1. cubic sodium selenoantimonate, (0 0 1) surface, 7.4 Å thin film: revPBE+D3(BJ) (remark: doubtful: it includes the strain energy of another functional's geometry) E_surf 0.54 J/m2